DFT results

Task: estimate the r2SCAN meta-GGA result for hexagonal Gd₃CoAlS₇ (P6₃).
Answer: DOS effective mass md* of the conduction band 4.9 mₑ, effective DOS Nc (T = 300 K) 2.7e+20 cm^-3, energy offset of the next same-spin conduction band 0.37 eV, ΔE from CBM to opposite-spin CBM 1.53 eV, hole mass 2.9 mₑ and density of states effective mass of holes 1.9 mₑ

Q: What does r2SCAN meta-GGA give for tetragonal RbLaCu₂F₈ (I422)?
A: The DOS effective mass md* of the conduction band is 24 mₑ, the effective DOS Nc (T = 300 K) is 3e+21 cm^-3, the energy offset of the next same-spin conduction band is 0.00 eV, the density of states effective mass of holes is 33 mₑ, the 300 K effective density of valence-band states NV is 4.7e+21 cm^-3 and the energy separation to the next valence band of the same spin is 0.00 eV.

Task: estimate the r2SCAN meta-GGA result for triclinic MgHgP₂O₇ (P-1).
Answer: DOS effective mass md* of the conduction band 0.63 mₑ, effective DOS Nc (T = 300 K) 1.3e+19 cm^-3, gap to the next-higher conduction band 1.29 eV, hole mass 3.6 mₑ, density of states effective mass of holes 5.6 mₑ and 300 K effective density of valence-band states NV 3.3e+20 cm^-3

Q: What does r2SCAN meta-GGA give for YAgSnS4 (Imma)?
A: The DOS effective mass md* of the conduction band is 0.20 mₑ, the effective DOS Nc (T = 300 K) is 2.2e+18 cm^-3, the gap to the next-higher conduction band is 0.23 eV, the hole mass is 0.75 mₑ, the density of states effective mass of holes is 1.5 mₑ and the 300 K effective density of valence-band states NV is 4.6e+19 cm^-3.

Q: What does r2SCAN meta-GGA give for rhombohedral Li₈RhO₆ (R-3)?
A: The DOS effective mass md* of the conduction band is 13 mₑ, the effective DOS Nc (T = 300 K) is 1.2e+21 cm^-3, the energy offset of the next same-spin conduction band is 2.05 eV, the hole mass is 4.5 mₑ, the density of states effective mass of holes is 4.3 mₑ and the 300 K effective density of valence-band states NV is 2.2e+20 cm^-3.

Q: What does r2SCAN+rVV10 give for trigonal NaYPuBr₆ (P-31c)?
A: The DOS effective mass md* of the conduction band is 2.0 mₑ, the effective DOS Nc (T = 300 K) is 6.8e+19 cm^-3, the energy offset of the next same-spin conduction band is 0.00 eV, the ΔE from CBM to opposite-spin CBM is 0.23 eV, the density of states effective mass of holes is 24 mₑ and the 300 K effective density of valence-band states NV is 3e+21 cm^-3.

Task: estimate the r2SCAN+rVV10 result for Zn3In2Te6 (R3).
Answer: DOS effective mass md* of the conduction band 0.16 mₑ, effective DOS Nc (T = 300 K) 1.6e+18 cm^-3, gap to the next-higher conduction band 0.66 eV, hole mass 0.92 mₑ, density of states effective mass of holes 1.7 mₑ and 300 K effective density of valence-band states NV 5.7e+19 cm^-3

Q: What does r2SCAN+U+rVV10 give for KUVCl6 (P-31c)?
A: The DOS effective mass md* of the conduction band is 11 mₑ, the effective DOS Nc (T = 300 K) is 9.7e+20 cm^-3, the energy offset of the next same-spin conduction band is 0.00 eV, the ΔE from CBM to opposite-spin CBM is 0.57 eV, the density of states effective mass of holes is 38 mₑ and the 300 K effective density of valence-band states NV is 5.8e+21 cm^-3.